DFT results

orthorhombic Ga₂O₅Si in Pnma by r²SCAN -> mean electron effective mass 0.36 electron masses